First-principles data

Crystal, Space group, System, Theory, Remark, Defect bond length d_H-B from a single-k-point calculation in the 64-site supercell [Å], "Mean bond length d_C–B from the defect C to its 3 nearest B atoms (64-atom host supercell, 1×1×1 k-mesh) [Å]"
cubic BAs, F-43m, "C on As's site next to interstitial H, charge -1, C3v symmetry", RPBE at r2SCAN's lattice, further local modes may be missing, 1.232, 1.639